Simulation summary

low-density amorphous InGaZnO4 (5.24 g/cm³), Ga atom (neighbours O at 1.87, 1.90, 1.92, 1.93 and 1.98 Å; nearest metal Ga at 2.70 Å; 4.94 Å from the defect) at an O vacancy (charge +1; the missing O was bonded to 1 In, 1 Ga and 1 Zn; nearest metals In at 2.3 Å, Zn at 2.6 Å, Zn at 2.8 Å, Ga at 2.9 Å and In at 3.1 Å) by r2SCAN meta-GGA (remark: a learned potential made the glass; it may ionize in a larger cell; this form is never the stable one in HSE06) → s-channel spin population in the atom's projector augmented-wave sphere 0.005 electrons, p-projected spin density integrated over the atomic PAW sphere 0.003 electrons, d-orbital spin population in the atom's PAW sphere 0.001 electrons